With PBEsol, we obtain for Pt2Nb (space group Immm) a formation energy of -0.74 eV/atom.